Simulation summary

mBJ gives tetragonal GeS$_{2}$ [I$\bar{4}$2d, No. 122] (+2.4% (110) biaxial strain, out-of-plane dimension fixed) a calculated smallest direct gap of 3.643 eV.